{"compound": "NbV2W3Mo6", "space_group": "Cmmm, orthorhombic", "system": "(010) surface, 9.4 Å thick", "method": "DFT-r2SCAN", "surface energy [J/m2]": 3.73}
{"compound": "ordered In0.875Al0.125", "space_group": "Fm-3m, cubic", "system": "neutral vacancy on the In sublattice (next to 2 Al and 10 In), 32 atoms per supercell", "method": "DFT-r2SCAN", "mean outward shift of the defect site's first shell of neighbours [Å]": -0.102, "largest shift of a host atom [Å]": 0.173}
{"compound": "Na2Tl3Br5", "system": "(100) slab, with a thickness of about 13 Å, orientation given in the ordered crystal's own axes", "method": "DFT (LDA)", "calculated band gap [eV]": 2.45}
{"compound": "Sn3GeSSe7", "space_group": "Cm, monoclinic", "system": "P substituting for Se (site 6 of 7), substitution level 1/21", "method": "r2SCAN+D3(BJ)-ATM", "substitution energy [eV]": 2.03}
{"compound": "Hf2Nb2CN2", "space_group": "Imm2, orthorhombic", "method": "DFT-r2SCAN", "volume [Å³/atom]": 12.9}
{"compound": "NiSbTe", "space_group": "P213, cubic", "system": "(001) surface, 9.4 Å thick", "method": "DFT-HSE06", "remark": "doubtful: it includes the strain energy of another functional's geometry", "surface energy [J/m2]": 0.40}
{"compound": "RhCu8", "space_group": "I4/mmm, tetragonal", "system": "(110) surface, 5.4 Å thick", "method": "DFT-r2SCAN", "work function [eV]": 4.55}
{"compound": "NbPtGe", "space_group": "Pnma, orthorhombic", "system": "(001) surface, 15.0 Å thick", "method": "DFT-PBEsol", "work function [eV]": 4.53}
{"compound": "Y5InSe4", "space_group": "I4/m", "system": "neutral In-on-Y antisite (next to 2 In and 4 Se), 30-atom cell", "method": "DFT (LDA)", "density of states within about 0.4 eV of the Fermi level [states/eV per atom]": 0.381}
{"compound": "ordered InAs0.2Sb0.8", "space_group": "Imm2, orthorhombic", "system": "(100) surface, 9.1 Å thick", "method": "HISS", "calculated band gap [eV]": 1.53}
{"compound": "Al2NP", "space_group": "Pmc21, orthorhombic", "system": "(110) surface, 6.0 Å thick", "method": "r2SCAN+D3(BJ)-ATM", "ionization energy [eV]": 5.76}
{"compound": "ZrSnPtS6", "space_group": "Cm", "method": "MS1", "remark": "doubtful: it includes the strain energy of another functional's geometry", "energy of formation [eV/atom]": -0.77}
{"compound": "stishovite (SiO2)", "space_group": "P42/mnm", "system": "Na substituting for Si, 1 in 16", "method": "DFT-PBEsol", "substitution energy [eV]": 10.93}
{"compound": "CdS", "space_group": "P1, triclinic", "system": "neutral vacancy on the S sublattice (site 2 of 6), 36 atoms per supercell", "method": "DFT-PBEsol", "calculated widest gap near the Fermi level [eV]": 1.275, "calculated gap between filled and empty levels [eV]": 1.275, "lab value": "undoped CdS (phase not stated): band gap = 2.4 eV (direct, bulk)"}
{"compound": "Sc2BiSbTe6", "space_group": "P1, triclinic", "system": "Y substituting for Sc (site 2 of 2), substitution level 1/6", "method": "r2SCAN0", "calculated widest gap near the Fermi level [eV]": 1.985, "calculated gap between filled and empty levels [eV]": 1.985}
{"compound": "NaLiTe", "space_group": "Pnma", "system": "(100) surface, 11.4 Å film", "method": "DFT-r2SCAN", "electron affinity [eV]": 3.50}
{"compound": "Cu3PS4", "space_group": "Pmn21, orthorhombic", "system": "I substituting for S (site 2 of 3), I doping level: 3.12%", "method": "r2SCAN+rVV10", "net spin moment of the cell [μB]": 1, "largest spin moment on one atom [μB]": 0.209}
{"compound": "ordered Ba0.5Sr1.5Zn", "space_group": "P4mm, tetragonal", "system": "(110) surface, 5.5 Å thick", "method": "DFT-PBEsol", "surface energy [J/m2]": 0.47}
{"compound": "YBiO2F2", "space_group": "P-4m2, tetragonal", "system": "neutral O self-interstitial, 24-atom cell, chemical potentials of the pure elements", "method": "DFT-PBEsol", "defect formation energy [eV]": 1.23}
{"compound": "BeTe", "space_group": "R-3m, rhombohedral", "system": "Bi substituting for Te, substitution level 1/26", "method": "r2SCAN+D3(BJ)", "lattice constant a [Å]": 3.931, "lattice constant c [Å]": 20.90, "mean distance from the doped site to its 4 nearest neighbours [Å]": 2.541, "change in volume per atom [%]": -0.239}
{"compound": "ScSe", "space_group": "P63/mmc, hexagonal", "system": "(11-20) surface, 7.5 Å thick", "method": "DFT-r2SCAN", "density of states within about 0.4 eV of the Fermi level [states/eV per atom]": 0.727}
{"compound": "La3LuO6", "space_group": "Cm, monoclinic", "method": "MACE-MPA-0 (machine-learned potential)", "remark": "doubtful: the cell and its end members may not have kept one structure", "energy of mixing from Lu2O3 and La2O3 in the P-3m1 structure [meV/atom]": 37.19}
{"compound": "Al4P2AsSb", "space_group": "Amm2", "method": "DFT-HSE06", "calculated widest gap near the Fermi level [eV]": 1.080, "calculated gap between filled and empty levels [eV]": 1.080}
{"compound": "Nb2WSe6", "space_group": "C2/m, monoclinic", "method": "GFN1-xTB (tight binding)", "calculated band gap [eV]": 0.00}